| compound | case | method | remark | Bader charge on S at the site of attack [e] | leaving S Bader charge [e] | Bader charge of the fluorine from the molecule [e] | Bader charge on the transferred H atom [e] |
|---|---|---|---|---|---|---|---|
| non-crystalline GeS2 | reaction S-S + HF → S-F + H-S of one molecule with one S-S bond, at one 2.05 Å bond picked for a low transition state and as typical, with the attacked S bonded to 1 S and 1 Ge, and the leaving S to 1 S and 1 Ge at an angle of 100° to the bond, at the transition state | r²SCAN+rVV10 | a learned potential made the glass; other bonds change too; the highest of 2 saddles; a higher saddle may lie on the way | -0.04 | -0.28 | -0.64 | 0.00 |